First-principles data

| Compound | Case | Theory | Remark | Result |
|---|---|---|---|---|
| SiH₄(a) → SiH₃(a) + H(a) on the Mo(110) surface with a preadsorbed chlorine density of 8.9 atoms/nm² | 1.12 nm² surface supercell | harmonic transition-state theory on RPBE//rev-vdW-DF2 | an adsorbed state may be short-lived; it may split as it lands; the layer rearranges into a higher form than its reference, and a lower one may exist; the barrier may be far too high, as the top wasn't joined to the reactant; getting through the layer probably has a higher barrier; no saddle, as the path falls straight to the products; the reactant is unbound in this method, so this means little | log10 of the forward rate constant in s⁻¹ (200 °C) -3.0; log10 of the forward rate constant in s⁻¹ (300 °C) -0.8; log10 of the forward rate constant in s⁻¹ (400 °C) 0.8 |
| Ru(CH₂CHCHCH₂)(CO)(ads) → Ru(CO)(ads) + CH₂CHCHCH₂(ads) on Ru(0001) | - | harmonic transition-state theory on optB88-vdW//rev-vdW-DF2 | the same calculation in rev-vdW-DF2 missed its lab check on barriers | log10 of the forward rate constant in s⁻¹ (200 °C) 6.5; log10 of the forward rate constant in s⁻¹ (300 °C) 7.6; log10 of the forward rate constant in s⁻¹ (400 °C) 8.4; log10 of the backward rate constant in s⁻¹ (300 °C, per site at unit coverages) 9.7 |
| surface reaction BN(C(CH₃)(NCH₃))(CH₃)(ads) → Me-amd(ads) + B(ads) on Ir(111) | Me-amd: N,N'-dimethylacetamidinate | harmonic transition-state theory on r2SCAN+rVV10//rev-vdW-DF2 | the same calculation in rev-vdW-DF2 missed its lab check on barriers | log10 of the forward rate constant in s⁻¹ (200 °C) -1.7; log10 of the forward rate constant in s⁻¹ (300 °C) 0.8; log10 of the forward rate constant in s⁻¹ (400 °C) 2.6; log10 of the backward rate constant in s⁻¹ (300 °C, per site at unit coverages) 7.0 |
| reaction Rh(CH2CHCHCH2)(Cp)* → Rh(cyclo[CCHCHCHCH])(CH2CHCHCH2)* + H* on Rh(211) | - | harmonic transition-state theory on r2SCAN+rVV10//rev-vdW-DF2 | the same calculation in rev-vdW-DF2 missed its lab check on barriers; the slab's lower magnetic state isn't used | log10 of the forward rate constant in s⁻¹ (200 °C) 8.5; log10 of the forward rate constant in s⁻¹ (300 °C) 9.3; log10 of the forward rate constant in s⁻¹ (400 °C) 9.8; log10 of the backward rate constant in s⁻¹ (300 °C, per site at unit coverages) -0.7; log10 of the reaction probability per collision from the gas (300 °C) 0.0 |